Computed values

Within hybrid DFT (HSE06), Cs2AuBr (space group #123) (lattice parameters set to Cs2AuCl values) is found to have an average nearest-neighbor distance of 3.696 Å and a mean distance between the bromine site and the 8 closest atoms of 3.686 Å. AuGeAs (space group #160) (lattice parameters set to AuSiAs values) was studied in DFT (r2SCAN), where its average nearest-neighbor distance equals 2.373 Å and its mean distance between the germanium site and the 4 closest atoms equals 2.383 Å. orthorhombic ZnSiN2 (space group Pna21) (+1% biaxial strain in the (001) plane, other dimensions held) was studied in DFT (r2SCAN), where its average nearest-neighbor distance equals 1.823 Å, its minimum first-shell coordination distance d_min of Zn equals 2.047 Å and its maximum first-shell Zn–neighbour separation r_max equals 2.078 Å. Within DFT (r2SCAN), Mo5Ru (space group #123) (lattice parameters set to Ta5Ru values) is found to have an average nearest-neighbor distance of 2.793 Å and an average distance from the Mo site to its first coordination shell of 2.914 Å. Within DFT (r2SCAN), Sr2BiI (space group #166) (lattice parameters set to Ca2BiI values) is found to have an average nearest-neighbor distance of 3.250 Å and a mean distance between the strontium site and the 6 closest atoms of 3.306 Å. In2AgZn (space group Pm) (on the lattice of Au2AgZn) was studied in DFT-PBEsol, where its average nearest-neighbor distance equals 2.691 Å and its mean distance between the indium site and the 13 closest atoms equals 2.915 Å. HfTaTi2N4 (space group I4/mmm) (on the lattice of HfZrTi2N4) was studied in DFT-PBEsol, where its average nearest-neighbor distance equals 2.186 Å and its mean distance between the tantalum site and the 6 closest atoms equals 2.191 Å. Within DFT (r2SCAN), RhZn2Ga (space group P4/mmm) (on the lattice of RhCu2Ga) is found to have an average nearest-neighbor distance of 2.544 Å and a mean distance between the zinc site and the 12 closest atoms of 2.619 Å. Within DFT-PBEsol, B2PAs (space group #122) ((100)-plane biaxial strain: +1.6%, cell clamped out of plane) is found to have an average nearest-neighbor distance of 2.008 Å, a minimum first-shell coordination distance d_min of As of 2.088 Å and a maximum first-shell As–neighbour separation r_max of 2.089 Å. Sn7S2Se2Te3 (space group #12) (lattice parameters set to Pb7S2Se2Te3 values) was studied in DFT (r2SCAN), where its average nearest-neighbor distance equals 2.972 Å and its mean distance between the tin site and the 6 closest atoms equals 3.145 Å. ordered Cs0.25Rb0.5K0.25F (space group #44) (lattice parameters set to CsRb2AgF4 values) was studied in DFT (r2SCAN), where its average nearest-neighbor distance equals 2.555 Å and its mean distance between the potassium site and the 4 closest atoms equals 2.424 Å. Within hybrid DFT (HSE06), Pb2MnTeO6 (space group #225) (lattice parameters set to Ba2MnTeO6 values) is found to have an average nearest-neighbor distance of 2.150 Å and a mean distance between the lead site and the 12 closest atoms of 2.909 Å. CsRb2MnO4 (space group I-4) (on the lattice of CsRb2ReO4) was studied in hybrid DFT (HSE06), where its average nearest-neighbor distance equals 2.159 Å and its mean distance between the manganese site and the 4 closest atoms equals 1.684 Å. Within DFT (r2SCAN), RhCu5 (space group Cmmm) (+5.4% shear strain between [100] and [001]) is found to have an average nearest-neighbor distance of 2.506 Å, a minimum first-shell coordination distance d_min of Rh of 2.519 Å and a maximum first-shell Rh–neighbour separation r_max of 2.659 Å. Within DFT (r2SCAN), TaAl (space group #198) (lattice parameters set to TaSn values) is found to have an average nearest-neighbor distance of 2.791 Å and a mean distance between the aluminum site and the 13 closest atoms of 3.109 Å. ScAgHfS4 (space group Imma) (on the lattice of ScAgTiS4) was studied in DFT (r2SCAN), where its average nearest-neighbor distance equals 2.461 Å and its mean distance between the hafnium site and the 6 closest atoms equals 2.518 Å. PbGeCl2I2 (space group #2) (lattice parameters set to SnPbCl2I2 values) was studied in rVV10, where its average nearest-neighbor distance equals 2.752 Å and its mean distance between the germanium site and the 5 closest atoms equals 2.863 Å. Al2S2Te (space group #109) was studied in DFT (r2SCAN) (remark: doubtful: two programs disagree under PBEsol), where its average nearest-neighbor distance equals 2.336 Å and its cell parameter along the c axis equals 10.17 Å. Ba2SbBr (space group #123) (lattice parameters set to Sr2SbBr values) was studied in DFT (r2SCAN), where its average nearest-neighbor distance equals 3.232 Å and its mean distance between the barium site and the 6 closest atoms equals 3.304 Å. Al2BP2As (space group #156) ((10-10)-plane biaxial strain: -1.5%, cell clamped out of plane) was studied in DFT (r2SCAN), where its average nearest-neighbor distance equals 2.166 Å, its minimum first-shell coordination distance d_min of P equals 1.952 Å and its maximum first-shell P–neighbour separation r_max equals 2.323 Å. Within DFT (r2SCAN), CaMg2NBi (space group #123) (lattice parameters set to CaMg2NSb values) is found to have an average nearest-neighbor distance of 2.420 Å and a mean distance between the bismuth site and the 12 closest atoms of 3.209 Å. Within hybrid DFT (HSE06), Li2MnSnSe4 (space group #82) ((001)-plane biaxial strain: +3%, cell clamped out of plane) is found to have an average nearest-neighbor distance of 2.583 Å, a minimum first-shell coordination distance d_min of Mn of 2.589 Å and a maximum first-shell Mn–neighbour separation r_max of 2.589 Å. Within hybrid DFT (HSE06), PbZn4SeTe4 (space group #160) (lattice parameters set to CdZn4SeTe4 values) is found to have an average nearest-neighbor distance of 2.606 Å and a mean distance between the lead site and the 4 closest atoms of 3.038 Å. SiO2 (space group C2) (+1.5% uniaxial strain along [100], other dimensions held) was studied in DFT (r2SCAN), where its average nearest-neighbor distance equals 1.615 Å, its minimum first-shell coordination distance d_min of O equals 1.606 Å and its maximum first-shell O–neighbour separation r_max equals 1.636 Å. Within DFT (r2SCAN), chalcopyrite AuInTe2 (lattice parameters set to AgInTe2 values) is found to have an average nearest-neighbor distance of 2.786 Å and a mean distance between the gold site and the 4 closest atoms of 2.763 Å. Lu3C2 (space group #164) (lattice parameters set to Y3C2 values) was studied in DFT (r2SCAN), where its average nearest-neighbor distance equals 2.402 Å and its average distance from the Lu site to its first coordination shell equals 2.479 Å. Föppl-structure LiO ((0001)-plane biaxial strain: +1.6%, cell clamped out of plane) was studied in DFT (r2SCAN), where its average nearest-neighbor distance equals 1.799 Å, its minimum first-shell coordination distance d_min of O equals 1.539 Å and its maximum first-shell O–neighbour separation r_max equals 1.539 Å. Within DFT (r2SCAN), Ba4PtP (space group #10) ((010)-plane biaxial strain: +1%, cell clamped out of plane) is found to have an average nearest-neighbor distance of 3.147 Å, a minimum first-shell coordination distance d_min of P of 3.163 Å and a maximum first-shell P–neighbour separation r_max of 3.180 Å. Au4Li (space group I4/mmm) (on the lattice of Au4Cu) was studied in DFT (r2SCAN), where its average nearest-neighbor distance equals 2.761 Å and its mean distance between the lithium site and the 12 closest atoms equals 2.753 Å. ScPO4 (space group #14) (lattice parameters set to ScSbO4 values) was studied in DFT (r2SCAN), where its average nearest-neighbor distance equals 1.754 Å and its mean distance between the phosphorus site and the 6 closest atoms equals 1.883 Å. Within DFT (r2SCAN), tetragonal BaMoO4 (+2.4% [100] uniaxial strain, lateral dimensions fixed) is found to have an average nearest-neighbor distance of 1.937 Å, a minimum first-shell coordination distance d_min of Ba of 2.754 Å and a maximum first-shell Ba–neighbour separation r_max of 2.838 Å. bismuthinite (Bi2S3) (space group Pnma) (+2.4% shear strain between [010] and [100]) was studied in HSE06+D3, where its average nearest-neighbor distance equals 2.626 Å, its minimum first-shell coordination distance d_min of S equals 2.585 Å and its maximum first-shell S–neighbour separation r_max equals 3.033 Å.